DFT results

| Crystal | Space group | Case | Method | Remark | Result | observed |
|---|---|---|---|---|---|---|
| C9H6Cu3O9 | P21/m | - | r2SCAN+rVV10 | - | shortest H–O distance 0.96 Å; shortest H–C distance 1.08 Å; shortest C–O distance 1.25 Å; d_NN(C–C) 1.39 Å; shortest Cu–O distance 1.88 Å | - |
| Ti6VIr5 | Cmmm | - | r²SCAN | - | imaginary part of the dielectric constant due to interband transitions at 0.5 eV 51; imaginary part of the dielectric constant due to interband transitions at 0.75 eV 47; imaginary part of the dielectric constant due to interband transitions at 1 eV 43; imaginary part of the dielectric constant due to interband transitions at 1.25 eV 39; imaginary part of the dielectric constant due to interband transitions at 1.5 eV 36; imaginary part of the dielectric constant due to interband transitions at 2 eV 30 | - |
| WCr | Imma | - | r²SCAN | - | shear modulus G 132 GPa; Young modulus 332 GPa; lateral contraction ratio ν 0.26; crystallographic density D_x 14 g/cm³; bulk modulus B 229 GPa; universal anisotropy index A^U 0.23 | - |
| BaFe2(P2O7)2 | P-1 | - | r2SCAN+U | - | elastic tensor component C45 -0.5 GPa; elastic tensor component C46 0.2 GPa; elastic tensor component C56 -2.2 GPa | - |
| RbBeScSe3 | P21/m | - | r2SCAN+rVV10 | - | V/N 26 Å³/atom | - |
| Al2VCl8 | C2/c | - | HSE | - | calculated direct gap E_g^dir 4.62 eV | - |
| Sr6Sb2AsP | P21/c | - | r2SCAN+rVV10 | - | b-axis electron effective mass 0.22 m0; effective mass m_n* for electrons 2° away from the a axis 0.23 m0; effective mass of electrons at an angle of 2° to the normal of the ab plane 0.31 m0 | - |
| Rb2AgCrCl6 | P-3m1 | - | r2SCAN+U+rVV10 shifted to the HSE06 gap | - | direct absorption onset at α = 1 μm⁻¹ 3.23 eV; calculated absorption onset energy minus bandgap 0.10 eV; direct absorption onset at α = 10 μm⁻¹ 4.54 eV; linear absorption coefficient (direct transitions, 589 nm) 0.00 per μm; ideal solar cell efficiency for a 0.5 μm thick absorber with direct absorption only 2.0 % | - |
| PbTaSe2 | P-6m2 | - | r²SCAN | - | ⟨q_Bader⟩(Pb) 0.43 e; ⟨q_Bader⟩(Ta) 1.51 e; ⟨q_Bader⟩(Se) -0.97 e | - |
| monoclinic Cr3Te4 | - | - | r2SCAN+rVV10 | - | saturation magnetisation μ_0M_s 0.68 T; spin polarization ratio at the Fermi level 99 % | saturation moment per atom 0.986 μB (monoclinic) |
| GeO2 | I-4m2 | - | r²SCAN | - | band-gap shift per unit pressure 34.2 meV/GPa; calculated band-gap deformation potential dE_g/d ln V -0.92 eV; calculated logarithmic volume derivative of the minimum direct bandgap -0.92 eV; bulk modulus B 27.0 GPa | GeO2 (rutile, P42/mnm): bulk modulus 257.6 GPa (ultrasonics) |
| AuSnSe2 | R-3m | - | r2SCAN+rVV10 | - | ⟨q_Bader⟩(Au) 0.04 e; ⟨q_Bader⟩(Sn) 1.13 e; ⟨q_Bader⟩(Se) -0.59 e | - |
| Fr3OsO4 | I4/mmm | - | r2SCAN shifted to the HSE06 gap | - | calculated absorption onset energy minus bandgap 0.14 eV; direct absorption onset at α = 10 μm⁻¹ 4.26 eV; linear absorption coefficient (direct transitions, 589 nm) 0.10 per μm; ideal solar cell efficiency for a 0.5 μm thick absorber with direct absorption only 11.8 % | - |
| C7H9N | P43 | - | r2SCAN+rVV10 | - | heat of formation -0.1 eV per atom | - |
| Na5AgBr6 | C2/m | - | HSE | - | calculated E_g 4.2 eV | - |
| C13H14Br2Ti | C2/c | - | r2SCAN+rVV10 | - | heat of formation -0.2 eV per atom | - |
| NbPd5Pt6 | Immm | - | r²SCAN | - | reflectance at 450 nm 66 %; reflectance at 550 nm 69 %; reflectance at 633 nm 69 %; reflectance at 650 nm 70 % | - |
| Sc4RuCu | P4/mmm | - | r²SCAN | - | wavelength of the reflectance dip 410 nm; reflectivity at the bottom of the spectral dip 37 % | - |
| C14H16N2O3S | Pc | - | HSE | - | calculated E_g 3.2 eV | - |
| NaLiRhCl6 | P-31c | - | r²SCAN | - | zz component of the Na electric-field-gradient tensor in its principal axis system -0.17 ×10²¹ V/m²; sodium electric field gradient (EFG) asymmetry parameter 0.00; unsigned quadrupole coupling constant (QCC) of Na 0.439 MHz; highest Na NQR frequency 0.220 MHz; zz component of the Li electric-field-gradient tensor in its principal axis system 0.02 ×10²¹ V/m²; zz component of the Rh electric-field-gradient tensor in its principal axis system 7.62 ×10²¹ V/m² | - |
| Sr2TiO(PO4)2 | Cc | - | r²SCAN | - | hole effective mass at 9 degrees from the crystallographic a direction 2.7 m0; hole effective mass at 9° from the normal to the ab plane 11 m0; m_h* (∥ b) 16 m0 | - |
| YZr2B6 | P6/mmm | - | r²SCAN | - | L* value 74; CIELAB a* -4; CIELAB b* (+ yellow, − blue) 2; colour coordinate C* (CIELAB) 5 | - |
| Ba5PdAu2N | Cmc21 | - | r²SCAN | - | N_5d(E_F) of Ba in states/(eV·Ba atom) 0.64; N_4d(E_F) of Pd in states/(eV·Pd atom) 0.059; N_5d(E_F) of Au in states/(eV·Au atom) 0.026; N_2p(E_F) of N in states/(eV·N atom) 0.16 | - |
| Ti2Mn3Al | P4/mmm | - | r²SCAN | - | plasma frequency 3.75 eV; Fermi-surface rms average of v_F 3.23 ×10⁵ m/s; ρ_0 × λ 12.2 ×10⁻¹⁶ Ω m²; smallest principal plasma frequency 0.76 eV; largest principal plasma frequency 4.57 eV; product of bulk resistivity and mean free path (ρ_0λ) along the optimal axis 8.25 ×10⁻¹⁶ Ω m² | - |
| CoRhSi | P4/nmm | - | r²SCAN | - | L* value 74; CIELAB a* 2; CIELAB b* (+ yellow, − blue) -2; colour coordinate C* (CIELAB) 3 | - |
| Sc3AuGa3 | Imm2 | - | r²SCAN | metallic, and in good metals electrons carry most of the heat | B/G 1.76; longitudinal elastic wave velocity (v_l) 4.85 km s⁻¹; transverse sound velocity 2.75 km s⁻¹; average sound velocity 3.06 km s⁻¹; Θ_D 342 K; minimum lattice thermal conductivity 0.81 W m⁻¹ K⁻¹ | - |
| Cs2LiCdF6 | Fm-3m | - | r²SCAN | - | calculated E_g 0.0 eV | - |
| LaRhCu | Imma | - | r²SCAN | - | ρλ along the worst axis 22.3 ×10⁻¹⁶ Ω m² | - |
| La4AuC | C2/c | - | r²SCAN | - | real dielectric function ε_1(633 nm) -3.5; imaginary relative permittivity (2nk) at 633 nm 15 | - |
| SrBiSb | Cmcm | Mössbauer signal from 121Sb nuclei | r2SCAN+rVV10 | - | Sb Mössbauer isomer shift with respect to InSb -1.20 mm/s; eQV_zz(Sb) 18.60 mm/s; zz component of the Sb electric-field-gradient tensor in its principal axis system -42.4 ×10²¹ V/m²; antimony electric field gradient (EFG) asymmetry parameter 0.04 | - |
| MgCdNp2O8 | Cmmm | - | r2SCAN+U | - | oxygen 2p occupation number per atom 4.7; DOS-weighted average of E − E_VBM over occupied O 2p states -2.37 eV | - |
| Ag6MnCl12 | R-3 | - | r²SCAN | - | spin-wave bandwidth 55 meV | - |